First-principles data

formula	space group	system	functional	remark	result
MgHg₄Te₅	R3m	(010) facet, 4.6-Å-thick slab	r2SCAN	-	ionization potential 5.36 eV
BiSbTe₃	P2₁/m	2D form, layer number N = 1	PET-OMAD-S+D3(BJ) (machine-learned potential)	-	cleaving energy 0.75 J m-2
Ca2PtNiN	P4/mmm	Pb substituting for Pt, 1 in 6	r2SCAN	-	substitution energy 1.21 eV
Fe₄Ge	I4/m	(110) facet, 8.7-Å-thick slab	r2SCAN	-	workfunction 4.22 eV
Ge2N2O	Cmc21	-	r²SCAN+SOC	-	calculated widest gap in the density of states around E_F 3.392 eV; calculated occupied-unoccupied gap 3.392 eV
Ta2VO6	C2/m	(010) surface, 3.7 Å film	PBEsol	-	ionization potential 3.83 eV
MoVSe4	Pmma	-	r2SCAN	doubtful: it includes the strain energy of another functional's geometry	formation energy per atom -0.74 eV/atom
cotunnite PbCl₂	Pnma	(001) facet, 14.9-Å-thick slab	r2SCAN	-	surface energy σ 0.33 J m-2